We ran PBEsol on the band of the O-H stretch of weakly hydrogen-bonded OH bonded to Si (the 3rd highest in wavenumber of 3 such; one mode per cell) at the reacting site after the step Hf-O-H* + ZrCl4 → Hf-O-ZrCl3* + HCl (earlier: HfCl4 binds at O-H and loses Cl as HCl, then H2O replaces the grafted group's Cl with OH, releasing HCl (three times)) on α-cristobalite SiO2(101) surface with 4.9 single silanol groups per nm² (1.6 nm² cell) (remark: not checked against measurements; the product may have lower forms) and found that its infrared band strength per cell for out-of-plane polarisation is 340 km/mol.